DFT results

| formula | symmetry | system | method | near-Fermi-level density of states (DOS, window half-width ≈ 0.2 eV) [states/eV per atom] |
|---|---|---|---|---|
| HfTi3N4 | C2/m | +4.5% biaxial strain in the (001) plane | revTPSS | 0.466 |